{"compound": "4H-carborundum", "system": "C interstitial, 4H polytype, charge 0, spin 1, about Cs symmetry, nucleus: C with 1 C at 1.36 Å and 2 Si at 1.78 Å, part of the defect, 1.36 Å from the atom with the most spin", "method": "r²SCAN on HSE06 geometries", "remark": "in a test radical the isotropic part was over 25% off the all-electron value", "isotropic ¹³C hyperfine coupling a [MHz]": 36.9, "axial ¹³C hyperfine coupling b (A∥ = a + 2b) [MHz]": 25.7}